C4H7CdN3O6S (P-1) | r²SCAN+rVV10 | electrons per atom (filled shells, N 2p) 3.5 | band centre from the valence band top (filled shells, N 2p) -6.03 eV | electrons per atom (filled shells, H 1s) 0.4 | band centre from the valence band top (filled shells, H 1s) -7.91 eV | electrons per atom (filled shells, S 3p) 4.5 | band centre from the valence band top (filled shells, S 3p) -1.57 eV
K₃BiPu₃Se₈ (R3̄m, no. 166) | r²SCAN+rVV10 | electrons per atom (filled shells, K 3p) 6.0 | band centre from the Fermi level (filled shells, K 3p) -13.91 eV | electrons per atom (filled shells, Bi 6s) 2.0 | band centre from the Fermi level (filled shells, Bi 6s) -10.21 eV | electrons per atom (filled shells, Bi 6p) 2.2 | electrons per atom (filled shells, Pu 6d) 2.1
FeCo (P4mm) | r²SCAN | electrons per atom (filled shells, Fe 3d) 6.7 | band centre from the Fermi level (filled shells, Fe 3d) -3.27 eV | electrons per atom (filled shells, Co 3d) 7.8 | band centre from the Fermi level (filled shells, Co 3d) -2.98 eV
FeSeS (P2₁3, no. 198) | r²SCAN | electrons per atom (filled shells, Fe 3d) 6.9 | band centre from the valence band top (filled shells, Fe 3d) -0.91 eV | electrons per atom (filled shells, Se 4p) 4.2 | band centre from the valence band top (filled shells, Se 4p) -4.05 eV | electrons per atom (filled shells, S 3p) 4.4 | band centre from the valence band top (filled shells, S 3p) -4.32 eV
Zr₄Zn₃ (I4/mmm, no. 139) | r²SCAN | electrons per atom (filled shells, Zr 4d) 3.3 | band centre from the Fermi level (filled shells, Zr 4d) -1.54 eV | electrons per atom (filled shells, Zn 3d) 9.9 | band centre from the Fermi level (filled shells, Zn 3d) -7.42 eV
Ba(NO₃)Cl (Pnma, no. 62) | r²SCAN | electrons per atom (filled shells, O 2p) 4.5 | band centre from the valence band top (filled shells, O 2p) -3.18 eV
LaYGa2 (Amm2) | r²SCAN | electrons per atom (filled shells, La 5d) 2.1 | band centre from the Fermi level (filled shells, La 5d) -1.53 eV | electrons per atom (filled shells, La 4f) 0.1 | band centre from the Fermi level (filled shells, La 4f) -1.01 eV | electrons per atom (filled shells, Y 4d) 1.8 | band centre from the Fermi level (filled shells, Y 4d) -1.51 eV
Sr₂LaAl₂Sb₄ (C2/m, no. 12) | r²SCAN+rVV10 | electrons per atom (filled shells, La 5d) 2.1 | electrons per atom (filled shells, La 4f) 0.2 | band centre from the Fermi level (filled shells, La 4f) -1.98 eV | electrons per atom (filled shells, Al 3p) 1.9 | electrons per atom (filled shells, Sb 5s) 1.6 | band centre from the Fermi level (filled shells, Sb 5s) -9.87 eV
Hf₂Mn₂In (Cmmm, no. 65) | r²SCAN | electrons per atom (filled shells, In 5p) 2.5 | band centre from the Fermi level (filled shells, In 5p) -2.96 eV
Zn₂(O₂)F₄ (C2/m, no. 12) | r²SCAN+rVV10 | electrons per atom (filled shells, Zn 3d) 10 | band centre from the valence band top (filled shells, Zn 3d) -4.63 eV | electrons per atom (filled shells, O 2p) 3.7 | band centre from the valence band top (filled shells, O 2p) -4.69 eV | electrons per atom (filled shells, F 2p) 5.8 | band centre from the valence band top (filled shells, F 2p) -4.36 eV
KSb (P2₁2₁2₁, no. 19) | r²SCAN+rVV10 | electrons per atom (filled shells, K 3p) 6.0 | band centre from the valence band top (filled shells, K 3p) -14.82 eV | electrons per atom (filled shells, Sb 5s) 1.7 | band centre from the valence band top (filled shells, Sb 5s) -8.75 eV | electrons per atom (filled shells, Sb 5p) 3.9 | band centre from the valence band top (filled shells, Sb 5p) -1.90 eV
Mg₂Ag₂Zn₃ (C2/m, no. 12) | r²SCAN | electrons per atom (filled shells, Ag 4d) 9.9 | band centre from the Fermi level (filled shells, Ag 4d) -5.55 eV | electrons per atom (filled shells, Zn 3d) 10 | band centre from the Fermi level (filled shells, Zn 3d) -7.70 eV
ScRhAl₂ (Cmcm, no. 63) | r²SCAN | electrons per atom (filled shells, Sc 3d) 1.7 | band centre from the Fermi level (filled shells, Sc 3d) -2.08 eV | electrons per atom (filled shells, Rh 4d) 8.5 | band centre from the Fermi level (filled shells, Rh 4d) -2.95 eV | electrons per atom (filled shells, Al 3p) 2.3 | band centre from the Fermi level (filled shells, Al 3p) -3.06 eV
MgGaSn (I4mm, no. 107) | r²SCAN | electrons per atom (filled shells, Sn 5p) 2.7 | band centre from the Fermi level (filled shells, Sn 5p) -3.40 eV
Rb₃GdSb₂O₆ (P3̄m1, no. 164) | r²SCAN | electrons per atom (filled shells, Rb 4p) 6.0 | band centre from the valence band top (filled shells, Rb 4p) -9.86 eV | electrons per atom (filled shells, Gd 5d) 1.3 | band centre from the valence band top (filled shells, Gd 5d) -2.80 eV | electrons per atom (filled shells, Gd 4f) 7.1 | band centre from the valence band top (filled shells, Gd 4f) -2.70 eV
CaGaGe (Pnma, no. 62) | r²SCAN | electrons per atom (filled shells, Ga 4s) 1.3 | band centre from the Fermi level (filled shells, Ga 4s) -6.32 eV | electrons per atom (filled shells, Ga 4p) 2.2 | band centre from the Fermi level (filled shells, Ga 4p) -3.85 eV | electrons per atom (filled shells, Ge 4s) 1.5 | band centre from the Fermi level (filled shells, Ge 4s) -8.63 eV